caesium (space group P6_3/mmc) / PBEsol + Boltzmann transport with electron-phonon scattering (remark: the same calculation in r2SCAN missed its lab check on Hall coefficients for a constant mean free path) / weak-field ordinary Hall coefficient at 295 K with the magnetic field along the a axis -6.38 ×10⁻¹⁰ m³/C / ordinary Hall resistivity per unit field ρH/B at 295 K for weak B along c (negative for electron-like conduction) -3.84 ×10⁻¹⁰ m³/C / orientationally averaged weak-field ordinary Hall coefficient at 295 K -5.54 ×10⁻¹⁰ m³/C / phonon-limited Hall mobility at 295 K from direction-averaged transport coefficients 21 cm² V⁻¹ s⁻¹
YNiGa2 (space group Cmcm), relaxed using the r2SCAN functional, a the shortest axis and b the longest / HSE06 + Boltzmann transport with a constant mean free path (remark: the same calculation in r2SCAN missed its lab check; so anisotropic that a polycrystal's value can lie far from the mean) / weak-field ordinary Hall coefficient at 295 K with the magnetic field along the a axis 1.40 ×10⁻¹⁰ m³/C / ordinary Hall coefficient R0 at 295 K in a weak field parallel to b (negative for electron-like carriers) 5.00 ×10⁻¹⁰ m³/C / ordinary Hall resistivity per unit field ρH/B at 295 K for weak B along c (negative for electron-like conduction) 2.57 ×10⁻¹⁰ m³/C / orientationally averaged weak-field ordinary Hall coefficient at 295 K 2.99 ×10⁻¹⁰ m³/C
CaPtSi (space group P213), r2SCAN structure / PBEsol + Boltzmann transport with a constant mean free path (remark: the same calculation in r2SCAN missed its lab check) / weak-field ordinary Hall coefficient at 295 K 8.82 ×10⁻¹⁰ m³/C
Ni3ZnB2 (space group C2/m), structure optimized with r2SCAN, axes chosen so that a > c > b / HSE06 + Boltzmann transport with a constant relaxation time (remark: the same calculation in r2SCAN missed its lab check on Hall coefficients for a constant mean free path) / orientationally averaged weak-field ordinary Hall coefficient at 295 K 0.956 ×10⁻¹⁰ m³/C
LaAl (space group Cmcm), r²SCAN geometry, cell setting with c < b < a / LAK + Boltzmann transport with a constant relaxation time (remark: the same calculation in r2SCAN missed its lab check on Hall coefficients for a constant mean free path; so anisotropic that a polycrystal's value can lie far from the mean) / weak-field ordinary Hall coefficient at 295 K with the magnetic field along the a axis -14.1 ×10⁻¹⁰ m³/C / ordinary Hall coefficient R0 at 295 K in a weak field parallel to b (negative for electron-like carriers) 14.8 ×10⁻¹⁰ m³/C / ordinary Hall resistivity per unit field ρH/B at 295 K for weak B along c (negative for electron-like conduction) -23.2 ×10⁻¹⁰ m³/C / orientationally averaged weak-field ordinary Hall coefficient at 295 K -7.48 ×10⁻¹⁰ m³/C
Cu3Au-type ZrIr3 / r2SCAN + Boltzmann transport with electron-phonon scattering (remark: this method missed its lab check on Hall coefficients for a constant mean free path) / weak-field ordinary Hall coefficient at 295 K 3.76 ×10⁻¹⁰ m³/C / phonon-limited Hall mobility μH at 295 K 41 cm² V⁻¹ s⁻¹
ε-titanium(II) hydride (space group I4/mmm), r2SCAN-relaxed structure / LAK + Boltzmann transport with a constant mean free path (remark: the same calculation in r2SCAN missed its lab check) / weak-field ordinary Hall coefficient at 295 K with the magnetic field along the a axis -1.09 ×10⁻¹⁰ m³/C / ordinary Hall resistivity per unit field ρH/B at 295 K for weak B along c (negative for electron-like conduction) -6.27 ×10⁻¹⁰ m³/C / orientationally averaged weak-field ordinary Hall coefficient at 295 K -2.81 ×10⁻¹⁰ m³/C
molybdenum(IV) telluride (space group P2_1/m), r2SCAN-relaxed structure, b < a < c / HSE06 + Boltzmann transport with a constant relaxation time (remark: the same calculation in r2SCAN missed its lab check on Hall coefficients for a constant mean free path; without dispersion, so weakly bound layers or chains may lie too far apart; its Fermi surface is small, so slight doping could change this greatly; so anisotropic that a polycrystal's value can lie far from the mean) / orientationally averaged weak-field ordinary Hall coefficient at 295 K -160 ×10⁻¹⁰ m³/C
Pt3Ge2 (space group Cmcm), relaxed using the r2SCAN functional, a the shortest axis and b the longest / LAK + Boltzmann transport with a constant relaxation time (remark: the same calculation in r2SCAN missed its lab check on Hall coefficients for a constant mean free path; a component's sign depends on the scattering that is assumed) / weak-field ordinary Hall coefficient at 295 K with the magnetic field along the a axis -0.904 ×10⁻¹⁰ m³/C / ordinary Hall coefficient R0 at 295 K in a weak field parallel to b (negative for electron-like carriers) -1.75 ×10⁻¹⁰ m³/C / ordinary Hall resistivity per unit field ρH/B at 295 K for weak B along c (negative for electron-like conduction) -0.228 ×10⁻¹⁰ m³/C / orientationally averaged weak-field ordinary Hall coefficient at 295 K -0.960 ×10⁻¹⁰ m³/C
NbRu (space group P4/mmm), r2SCAN-relaxed structure / r2SCAN + Boltzmann transport with a constant relaxation time (remark: this method missed its lab check on Hall coefficients for a constant mean free path; the lattice has imaginary phonons at 295 K in one or more functionals; the mean Hall coefficient's sign depends on the scattering that is assumed) / weak-field ordinary Hall coefficient at 295 K with the magnetic field along the a axis 0.369 ×10⁻¹⁰ m³/C / ordinary Hall resistivity per unit field ρH/B at 295 K for weak B along c (negative for electron-like conduction) 0.745 ×10⁻¹⁰ m³/C / orientationally averaged weak-field ordinary Hall coefficient at 295 K 0.494 ×10⁻¹⁰ m³/C
WC-type NbN (space group P-6m2), r2SCAN structure / LAK + Boltzmann transport with a constant mean free path (remark: the same calculation in r2SCAN missed its lab check) / weak-field ordinary Hall coefficient at 295 K with the magnetic field along the a axis 85.4 ×10⁻¹⁰ m³/C / ordinary Hall resistivity per unit field ρH/B at 295 K for weak B along c (negative for electron-like conduction) 63.4 ×10⁻¹⁰ m³/C / orientationally averaged weak-field ordinary Hall coefficient at 295 K 78.0 ×10⁻¹⁰ m³/C
orthorhombic tungsten monoboride, crystal structure from r2SCAN, cell edges c, a, b in order of increasing length / HSE06 + Boltzmann transport with a constant mean free path (remark: the same calculation in r2SCAN missed its lab check) / weak-field ordinary Hall coefficient at 295 K with the magnetic field along the a axis -0.405 ×10⁻¹⁰ m³/C / ordinary Hall coefficient R0 at 295 K in a weak field parallel to b (negative for electron-like carriers) -0.530 ×10⁻¹⁰ m³/C / ordinary Hall resistivity per unit field ρH/B at 295 K for weak B along c (negative for electron-like conduction) -1.15 ×10⁻¹⁰ m³/C / orientationally averaged weak-field ordinary Hall coefficient at 295 K -0.693 ×10⁻¹⁰ m³/C
B2 LuAu, r2SCAN-relaxed structure / PBEsol + Boltzmann transport with a constant relaxation time (remark: the same calculation in r2SCAN missed its lab check on Hall coefficients for a constant mean free path) / weak-field ordinary Hall coefficient at 295 K 1.00 ×10⁻¹⁰ m³/C
CdPd3O4 (space group Pm-3n), r2SCAN-relaxed structure / r2SCAN + Boltzmann transport with a constant mean free path (remark: this method missed its lab check; it has a gap, or nearly one, in some functional, so may be no metal; the mean Hall coefficient's sign depends on the scattering that is assumed; the bands' parts of the mean Hall coefficient nearly cancel, so unequal scattering could change even its sign) / weak-field ordinary Hall coefficient at 295 K -5.28 ×10⁻¹⁰ m³/C
alpha′-Ag3In (space group Pm-3m) / RPBE + Boltzmann transport with electron-phonon scattering (remark: the same calculation in r2SCAN missed its lab check on Hall coefficients for a constant mean free path) / weak-field ordinary Hall coefficient at 295 K -0.418 ×10⁻¹⁰ m³/C / phonon-limited Hall mobility μH at 295 K 6.1 cm² V⁻¹ s⁻¹
LiRh2Ge (space group Fm-3m), r2SCAN-relaxed structure / r2SCAN + Boltzmann transport with a constant relaxation time (remark: this method missed its lab check on Hall coefficients for a constant mean free path) / weak-field ordinary Hall coefficient at 295 K 2.38 ×10⁻¹⁰ m³/C
Ba3Ge5 (space group Cmcm), r2SCAN structure, axes b < a < c / HSE06 + Boltzmann transport with a constant mean free path (remark: the same calculation in r2SCAN missed its lab check; a component's sign depends on the scattering that is assumed) / weak-field ordinary Hall coefficient at 295 K with the magnetic field along the a axis 3.98 ×10⁻¹⁰ m³/C / ordinary Hall coefficient R0 at 295 K in a weak field parallel to b (negative for electron-like carriers) 4.92 ×10⁻¹⁰ m³/C / ordinary Hall resistivity per unit field ρH/B at 295 K for weak B along c (negative for electron-like conduction) -2.79 ×10⁻¹⁰ m³/C / orientationally averaged weak-field ordinary Hall coefficient at 295 K 2.04 ×10⁻¹⁰ m³/C
YMgTl (space group P-62m), r2SCAN-relaxed structure / r2SCAN with spin–orbit coupling + Boltzmann transport with a constant relaxation time (remark: the same calculation in r2SCAN missed its lab check on Hall coefficients for a constant mean free path; the mean Hall coefficient's sign depends on the scattering that is assumed; so anisotropic that a polycrystal's value can lie far from the mean) / weak-field ordinary Hall coefficient at 295 K with the magnetic field along the a axis -101 ×10⁻¹⁰ m³/C / ordinary Hall resistivity per unit field ρH/B at 295 K for weak B along c (negative for electron-like conduction) 139 ×10⁻¹⁰ m³/C / orientationally averaged weak-field ordinary Hall coefficient at 295 K -20.8 ×10⁻¹⁰ m³/C
Ba5Al5Sn (space group P-6m2), r2SCAN-relaxed structure / LAK + Boltzmann transport with a constant relaxation time (remark: the same calculation in r2SCAN missed its lab check on Hall coefficients for a constant mean free path) / weak-field ordinary Hall coefficient at 295 K with the magnetic field along the a axis 9.66 ×10⁻¹⁰ m³/C / ordinary Hall resistivity per unit field ρH/B at 295 K for weak B along c (negative for electron-like conduction) -14.0 ×10⁻¹⁰ m³/C / orientationally averaged weak-field ordinary Hall coefficient at 295 K 1.79 ×10⁻¹⁰ m³/C
β-NbPd3, crystal structure from r2SCAN, cell edges c, a, b in order of increasing length / r2SCAN with spin–orbit coupling + Boltzmann transport with a constant mean free path (remark: the same calculation in r2SCAN missed its lab check; a component's sign depends on the scattering that is assumed; so anisotropic that a polycrystal's value can lie far from the mean) / weak-field ordinary Hall coefficient at 295 K with the magnetic field along the a axis 2.90 ×10⁻¹⁰ m³/C / ordinary Hall coefficient R0 at 295 K in a weak field parallel to b (negative for electron-like carriers) -2.33 ×10⁻¹⁰ m³/C / ordinary Hall resistivity per unit field ρH/B at 295 K for weak B along c (negative for electron-like conduction) 4.49 ×10⁻¹⁰ m³/C / orientationally averaged weak-field ordinary Hall coefficient at 295 K 1.68 ×10⁻¹⁰ m³/C
Cu3Sn (space group P6_3/mmc), r2SCAN-relaxed structure / r2SCAN + Boltzmann transport with a constant relaxation time (remark: this method missed its lab check on Hall coefficients for a constant mean free path) / weak-field ordinary Hall coefficient at 295 K with the magnetic field along the a axis 1.14 ×10⁻¹⁰ m³/C / ordinary Hall resistivity per unit field ρH/B at 295 K for weak B along c (negative for electron-like conduction) 0.802 ×10⁻¹⁰ m³/C / orientationally averaged weak-field ordinary Hall coefficient at 295 K 1.03 ×10⁻¹⁰ m³/C
yuanjiangite (AuSn), r2SCAN-relaxed structure / LAK + Boltzmann transport with a constant relaxation time (remark: the same calculation in r2SCAN missed its lab check on Hall coefficients for a constant mean free path) / weak-field ordinary Hall coefficient at 295 K with the magnetic field along the a axis -1.29 ×10⁻¹⁰ m³/C / ordinary Hall resistivity per unit field ρH/B at 295 K for weak B along c (negative for electron-like conduction) -1.94 ×10⁻¹⁰ m³/C / orientationally averaged weak-field ordinary Hall coefficient at 295 K -1.51 ×10⁻¹⁰ m³/C
Zr5Ge3 (space group P6_3/mcm), r2SCAN-relaxed structure / LAK + Boltzmann transport with a constant mean free path (remark: the same calculation in r2SCAN missed its lab check) / weak-field ordinary Hall coefficient at 295 K with the magnetic field along the a axis -1.63 ×10⁻¹⁰ m³/C / ordinary Hall resistivity per unit field ρH/B at 295 K for weak B along c (negative for electron-like conduction) 9.19 ×10⁻¹⁰ m³/C / orientationally averaged weak-field ordinary Hall coefficient at 295 K 1.98 ×10⁻¹⁰ m³/C
Hf3Te2 (space group I4/mmm), r2SCAN structure / r2SCAN with spin–orbit coupling + Boltzmann transport with a constant relaxation time (remark: the same calculation in r2SCAN missed its lab check on Hall coefficients for a constant mean free path; without dispersion, so weakly bound layers or chains may lie too far apart; so anisotropic that a polycrystal's value can lie far from the mean) / weak-field ordinary Hall coefficient at 295 K with the magnetic field along the a axis 6.07 ×10⁻¹⁰ m³/C / ordinary Hall resistivity per unit field ρH/B at 295 K for weak B along c (negative for electron-like conduction) -3.91 ×10⁻¹⁰ m³/C / orientationally averaged weak-field ordinary Hall coefficient at 295 K 2.74 ×10⁻¹⁰ m³/C
La5RuPb3 (space group P6_3/mcm), r2SCAN-relaxed structure / r2SCAN with spin–orbit coupling + Boltzmann transport with a constant relaxation time (remark: the same calculation in r2SCAN missed its lab check on Hall coefficients for a constant mean free path; the mean Hall coefficient's sign depends on the scattering that is assumed; so anisotropic that a polycrystal's value can lie far from the mean) / weak-field ordinary Hall coefficient at 295 K with the magnetic field along the a axis -6.74 ×10⁻¹⁰ m³/C / ordinary Hall resistivity per unit field ρH/B at 295 K for weak B along c (negative for electron-like conduction) -18.9 ×10⁻¹⁰ m³/C / orientationally averaged weak-field ordinary Hall coefficient at 295 K -10.8 ×10⁻¹⁰ m³/C
TiRe (space group Pm-3m), r2SCAN-relaxed structure / HSE06 + Boltzmann transport with a constant mean free path (remark: the same calculation in r2SCAN missed its lab check) / weak-field ordinary Hall coefficient at 295 K 1.76 ×10⁻¹⁰ m³/C
TiPdGe (space group P-62m), r2SCAN-relaxed structure / PBEsol + Boltzmann transport with a constant mean free path (remark: the same calculation in r2SCAN missed its lab check; the mean Hall coefficient's sign depends on the scattering that is assumed) / weak-field ordinary Hall coefficient at 295 K with the magnetic field along the a axis -2.19 ×10⁻¹⁰ m³/C / ordinary Hall resistivity per unit field ρH/B at 295 K for weak B along c (negative for electron-like conduction) 7.99 ×10⁻¹⁰ m³/C / orientationally averaged weak-field ordinary Hall coefficient at 295 K 1.21 ×10⁻¹⁰ m³/C
CoPdP (space group P4/nmm), r2SCAN-relaxed structure / LAK + Boltzmann transport with a constant mean free path (remark: the same calculation in r2SCAN missed its lab check; the mean Hall coefficient's sign depends on the scattering that is assumed) / weak-field ordinary Hall coefficient at 295 K with the magnetic field along the a axis -13.9 ×10⁻¹⁰ m³/C / ordinary Hall resistivity per unit field ρH/B at 295 K for weak B along c (negative for electron-like conduction) -13.1 ×10⁻¹⁰ m³/C / orientationally averaged weak-field ordinary Hall coefficient at 295 K -13.6 ×10⁻¹⁰ m³/C
TaPd2 (space group Immm), lattice parameters a < b < c / PBEsol + Boltzmann transport with electron-phonon scattering (remark: the same calculation in r2SCAN missed its lab check on Hall coefficients for a constant mean free path; so anisotropic that a polycrystal's value can lie far from the mean) / weak-field ordinary Hall coefficient at 295 K with the magnetic field along the a axis 1.92 ×10⁻¹⁰ m³/C / ordinary Hall coefficient R0 at 295 K in a weak field parallel to b (negative for electron-like carriers) -0.328 ×10⁻¹⁰ m³/C / ordinary Hall resistivity per unit field ρH/B at 295 K for weak B along c (negative for electron-like conduction) 1.16 ×10⁻¹⁰ m³/C / orientationally averaged weak-field ordinary Hall coefficient at 295 K 0.915 ×10⁻¹⁰ m³/C / phonon-limited Hall mobility at 295 K from direction-averaged transport coefficients 6.8 cm² V⁻¹ s⁻¹
LaPdAs (space group P6_3/mmc), r2SCAN-relaxed structure / HSE06 + Boltzmann transport with a constant mean free path (remark: the same calculation in r2SCAN missed its lab check; its Fermi surface is small, so slight doping could change this greatly; the mean Hall coefficient's sign depends on the scattering that is assumed; so anisotropic that a polycrystal's value can lie far from the mean) / weak-field ordinary Hall coefficient at 295 K with the magnetic field along the a axis 9.81 ×10⁻¹⁰ m³/C / ordinary Hall resistivity per unit field ρH/B at 295 K for weak B along c (negative for electron-like conduction) -29.3 ×10⁻¹⁰ m³/C / orientationally averaged weak-field ordinary Hall coefficient at 295 K -3.22 ×10⁻¹⁰ m³/C
CaAg (space group Cmcm), relaxed using the r2SCAN functional, a the shortest axis and b the longest / r2SCAN + Boltzmann transport with a constant relaxation time (remark: this method missed its lab check on Hall coefficients for a constant mean free path; a component's sign depends on the scattering that is assumed) / weak-field ordinary Hall coefficient at 295 K with the magnetic field along the a axis -0.741 ×10⁻¹⁰ m³/C / ordinary Hall coefficient R0 at 295 K in a weak field parallel to b (negative for electron-like carriers) -0.629 ×10⁻¹⁰ m³/C / ordinary Hall resistivity per unit field ρH/B at 295 K for weak B along c (negative for electron-like conduction) -0.861 ×10⁻¹⁰ m³/C / orientationally averaged weak-field ordinary Hall coefficient at 295 K -0.744 ×10⁻¹⁰ m³/C
Hf3AlN (space group Cmcm), relaxed using the r2SCAN functional, a the shortest axis and b the longest / PBEsol + Boltzmann transport with a constant relaxation time (remark: the same calculation in r2SCAN missed its lab check on Hall coefficients for a constant mean free path; so anisotropic that a polycrystal's value can lie far from the mean) / weak-field ordinary Hall coefficient at 295 K with the magnetic field along the a axis 11.2 ×10⁻¹⁰ m³/C / ordinary Hall coefficient R0 at 295 K in a weak field parallel to b (negative for electron-like carriers) 0.692 ×10⁻¹⁰ m³/C / ordinary Hall resistivity per unit field ρH/B at 295 K for weak B along c (negative for electron-like conduction) -3.00 ×10⁻¹⁰ m³/C / orientationally averaged weak-field ordinary Hall coefficient at 295 K 2.96 ×10⁻¹⁰ m³/C